First-principles data

* Co8SiGe (P4/m): PBEsol B$_0$ 228 GPa
* NiPdAu$_2$In$_8$ (I4/mmm): MACE-MPA-0 (machine-learned potential) B$_0$ 61 GPa
* SrCu$_2$GaSn (Imm2): PBEsol B$_0$ 70 GPa
* TlInS2 (R3m): PBEsol B$_0$ 54 GPa